First-principles data

r²SCAN with HSE06 band edges gives Ti on Nb's site in Li2TaNbO6 (R3) (in the growth that favours it most) a formation energy at the VBM for charge state +3 of -1.73 eV, a formation energy at the VBM for charge state +2 of -0.67 eV and a formation energy at the VBM for charge state -1 of 3.01 eV.
r²SCAN+rVV10 with HSE06 band edges gives P3121 BiPO4(0001) on P63/mmc BN(0001) (remark: this method missed its lab check) a conduction-band offset (BiPO4 minus BN) of -1.91 eV.